Calculated properties

| crystal | case | method | remark | result |
|---|---|---|---|---|
| β-Si3N4 | substitutional Ge impurity at the Si site next to a Si antisite on the N site, charge state +3, Cs symmetry | PBEsol at r2SCAN's lattice | - | minimum Si-N bond distance at the defect site 1.671 Å |
| O-precovered Ru(0001) (0.25 ML, hcp sites, 2×2) | Si atom (in C6H14NSi; bonded to N, and to O and 2 Ru of the surface) of reacted SiH3(NiPr2) (split into C6H14NSi (on O and Ru) and 3 × H (on Ru)), coverage = 0.99/nm2 | r2SCAN+rVV10 | other products may be lower | bonded Si–N distance 1.70 Å; interatomic distance of the Si-O bond (adsorbate to substrate) 1.61 Å; minimum adsorbate–substrate bond length d(Si–Ru) 2.41 Å; length of the longest bond from silicon to surface ruthenium 2.44 Å; vertical position with respect to the top non-H surface atom prior to adsorption 0.8 Å |